Simulation summary

(11-20)-oriented ZrAuGa surface (P63mc, #186), film 6.5 angstroms in thickness
functional: r2SCAN
WF: 4.57 eV

(11-20)-oriented MgCdSe2 surface (R-3m, #166), film 3.9 angstroms in thickness
functional: PBEsol
ionization potential: 5.29 eV